First-principles data

crystal, space group, method, density [g/cm³], energy above competing phases [meV/atom], cohesive energy [eV/atom]
Ga4SbAs3, Pmn21, r²SCAN+rVV10, 5.44, 27, 3.37